At the DFT-PBEsol level, TaNbN2 in P-3m1 shows a ΔE_f of -1.1 eV per atom.